Simulation summary

Within DFT (PBEsol), LaLu2NO2 [P-3m1, no. 164] is found to have a volume of 14 Å³/atom.

Within SevenNet-0 (machine-learned potential), GdMnCo4 [F-43m] (remark: not the ground state) is found to have a bulk modulus of 117 GPa.

the gallium scandium nitride Ga2Sc3N5 [R3m, no. 160] was studied in MACE-MPA-0 (machine-learned potential), where its bulk modulus equals 119 GPa.

Within PET-MAD-S 1.6 (machine-learned potential), MgZn4Se5 [I-4m2] is found to have a volume of 23 Å³/atom.